Q: What does PET-OMat-S (machine-learned potential) give for Sr2CaB2Se6 (#12)?
A: The frequency of the lowest Γ-point optical mode (negative values denote imaginary frequencies) is -51.51 cm-1.